[SevenNet-0 (machine-learned potential)] Nb2Fe (#139) (remark: doubtful: it relaxed to a cell whose proportions differ from the given one's by over 8%): second-order elastic constant C44 = 35.15 GPa, maximum zone-centre vibrational frequency of the computational cell = 221.5 cm⁻¹, Poisson's ratio from the Hill-averaged bulk and shear moduli = 0.420, polycrystalline P-wave velocity = 5.540 km/s, speed of sound (shear waves, polycrystal) = 2.052 km/s, Debye temperature (elastic) = 277.0 K
[PET-MAD-S 1.6 (machine-learned potential)] SrAgBi (#186): second-order elastic constant C44 = 21.61 GPa, Poisson's ratio from the Hill-averaged bulk and shear moduli = 0.201, polycrystalline P-wave velocity = 2.852 km/s, speed of sound (shear waves, polycrystal) = 1.745 km/s, Debye temperature (elastic) = 184.4 K
[PET-OMat-S (machine-learned potential)] MoCo3Pt4 (#139): second-order elastic constant C44 = 123.6 GPa, maximum zone-centre vibrational frequency of the computational cell = 245.0 cm⁻¹, Poisson's ratio from the Hill-averaged bulk and shear moduli = 0.268, polycrystalline P-wave velocity = 4.538 km/s, speed of sound (shear waves, polycrystal) = 2.553 km/s, Debye temperature (elastic) = 352.0 K
[DFT (PBEsol)] HfCo4Zn (#216): second-order elastic constant C44 = 87.67 GPa, maximum zone-centre vibrational frequency of the computational cell = 386.3 cm⁻¹, largest local spin magnetic moment μ_spin = 0.786 Bohr magnetons, Poisson's ratio from the Hill-averaged bulk and shear moduli = 0.330, polycrystalline P-wave velocity = 5.300 km/s, speed of sound (shear waves, polycrystal) = 2.669 km/s
[MACE-MPA-0 (machine-learned potential)] Mg2PtCu3 (#166): second-order elastic constant C44 = 44.24 GPa, maximum zone-centre vibrational frequency of the computational cell = 295.4 cm⁻¹, Poisson's ratio from the Hill-averaged bulk and shear moduli = 0.304, polycrystalline P-wave velocity = 4.614 km/s, speed of sound (shear waves, polycrystal) = 2.448 km/s, Debye temperature (elastic) = 329.7 K
[PET-OMAD-S (machine-learned potential)] LaScPd2In2 (#164): second-order elastic constant C44 = 12.41 GPa, maximum zone-centre vibrational frequency of the computational cell = 190.7 cm⁻¹, Poisson's ratio from the Hill-averaged bulk and shear moduli = 0.415, polycrystalline P-wave velocity = 3.459 km/s, speed of sound (shear waves, polycrystal) = 1.318 km/s, Debye temperature (elastic) = 159.8 K
[MACE-MPA-0 (machine-learned potential)] LaCuSi (P63/mmc): second-order elastic constant C44 = 31.79 GPa, Poisson's ratio from the Hill-averaged bulk and shear moduli = 0.287, polycrystalline P-wave velocity = 4.245 km/s, speed of sound (shear waves, polycrystal) = 2.322 km/s, Debye temperature (elastic) = 276.4 K
[PET-MAD-S 1.6+D3(BJ) (machine-learned potential)] Cs2PtH2 (#139): second-order elastic constant C44 = 3.14 GPa, maximum zone-centre vibrational frequency of the computational cell = 1947 cm⁻¹, Poisson's ratio from the Hill-averaged bulk and shear moduli = 0.293
[MACE-MPA-0 (machine-learned potential)] Sr2H2O2ClBr (#156): second-order elastic constant C44 = 10.46 GPa, Poisson's ratio from the Hill-averaged bulk and shear moduli = 0.310, polycrystalline P-wave velocity = 3.991 km/s, speed of sound (shear waves, polycrystal) = 2.094 km/s, Debye temperature (elastic) = 256.6 K
[MACE-MPA-0 (machine-learned potential)] Zn2Ga2O5 (#160): second-order elastic constant C44 = 49.05 GPa, maximum zone-centre vibrational frequency of the computational cell = 621.6 cm⁻¹, Poisson's ratio from the Hill-averaged bulk and shear moduli = 0.364, polycrystalline P-wave velocity = 6.194 km/s, speed of sound (shear waves, polycrystal) = 2.866 km/s, Debye temperature (elastic) = 426.9 K
[DFT (PBEsol)] CaAsH (#160): second-order elastic constant C44 = 33.57 GPa, maximum zone-centre vibrational frequency of the computational cell = 1856 cm⁻¹, Poisson's ratio from the Hill-averaged bulk and shear moduli = 0.253, polycrystalline P-wave velocity = 4.667 km/s, speed of sound (shear waves, polycrystal) = 2.682 km/s, Debye temperature (elastic) = 336.4 K
[MACE-MPA-0 (machine-learned potential)] Co2AgSn (#123): second-order elastic constant C44 = 85.22 GPa, maximum zone-centre vibrational frequency of the computational cell = 196.6 cm⁻¹, Poisson's ratio from the Hill-averaged bulk and shear moduli = 0.367, polycrystalline P-wave velocity = 3.947 km/s, speed of sound (shear waves, polycrystal) = 1.810 km/s, Debye temperature (elastic) = 247.8 K
[PET-OMAD-S (machine-learned potential)] CsZnAs (#194): second-order elastic constant C44 = 15.91 GPa, Poisson's ratio from the Hill-averaged bulk and shear moduli = 0.213, polycrystalline P-wave velocity = 3.519 km/s, speed of sound (shear waves, polycrystal) = 2.124 km/s, Debye temperature (elastic) = 225.5 K
[PET-OMAD-S (machine-learned potential)] KNaCu2Se2 (#164): second-order elastic constant C44 = 15.98 GPa, maximum zone-centre vibrational frequency of the computational cell = 205.0 cm⁻¹, Poisson's ratio from the Hill-averaged bulk and shear moduli = 0.261, polycrystalline P-wave velocity = 4.020 km/s, speed of sound (shear waves, polycrystal) = 2.287 km/s, Debye temperature (elastic) = 272.1 K
[PET-OMat-S (machine-learned potential)] BaCoRhAs2 (#119): second-order elastic constant C44 = 30.85 GPa, maximum zone-centre vibrational frequency of the computational cell = 257.1 cm⁻¹, Poisson's ratio from the Hill-averaged bulk and shear moduli = 0.317, polycrystalline P-wave velocity = 3.685 km/s, speed of sound (shear waves, polycrystal) = 1.908 km/s, Debye temperature (elastic) = 230.4 K
[PET-OMAD-S (machine-learned potential)] CaLaTeSe (P4/mmm), 1 + 1 superlattice: second-order elastic constant C44 = 11.78 GPa, maximum zone-centre vibrational frequency of the computational cell = 213.6 cm⁻¹, Poisson's ratio from the Hill-averaged bulk and shear moduli = 0.307, polycrystalline P-wave velocity = 4.098 km/s, speed of sound (shear waves, polycrystal) = 2.161 km/s, Debye temperature (elastic) = 232.8 K